Cs<sub>2</sub>KTaTe<sub>4</sub> [I-42m, No. 121] by r2SCAN+rVV10 → electrons per atom (filled shells, Te 5s) 1.8, band centre from the valence band top (filled shells, Te 5s) -9.92 eV, electrons per atom (filled shells, Te 5p) 4.8, band centre from the valence band top (filled shells, Te 5p) -1.26 eV